formula & symmetry & functional & remark & enthalpy of mixing ΔH_mix from the Fm-3m end members K2MnH6 and Na2MnH6 [meV per atom] \\
\hline
KNaMnH6 & F-43m & PBEsol & doubtful: the cell and its end members may not have kept one structure & 15.65 \\